Within PET-OMAD-S (machine-learned potential), Rb2FBr in P4/mbm (at 8 GPa) is found to have a volume of 22.8 Å³/atom.
Within revPBE, orthorhombic ordered Rb0.5Li0.5TaO3 in Amm2 (-3% equibiaxial strain in (001), other strain components zero) is found to have a mean electron mass of 0.49 m_e.